DFT results

Task: estimate the GGA-PBE result for a sheet of Ti2S3Se.
Answer: ΔE$_{f}$ -1.26 eV per atom

Task: estimate the GGA-PBEsol result for TaSiC$_{2}$ (P6$_{3}$mc, no. 186) (-2.25% uniaxial strain along [1-100]).
Answer: cell length a 3.142 Å, unit-cell parameter c 11.10 Å, density 8.045 g/cm^3, avg. NN distance r$_{NN}$ 1.939 Å, distance from tantalum to the closest atom in its first coordination shell 2.030 Å and d$_{max}$ from Ta to its first coordination shell 2.157 Å

Q: What does PBE+D3 give for an ultrathin sheet of Al$_{2}$BN$_{3}$ (-1% biaxial strain in its plane)?
A: The lowest q = 0 optical phonon frequency ν$_{opt}$ (minus sign if imaginary) is 163.8 1/cm.

Q: What does MACE-MPA-0 (machine-learned potential) give for K3Sb2Cl9 (P321) (+1.5% biaxial strain in the (0001) plane)?
A: The average volume per atom is 35.0 Å^3/atom.